First-principles data

## ZrTiO4 (C2/m), (100) surface, 6.1 Å film
rigid-ion Morse (force field) results
specific surface energy: 1.07 J/m²

## Pt2STe (R3m), sheet, 3 layers
PBE+D3(BJ) results
cleaving energy: 0.98 J/m²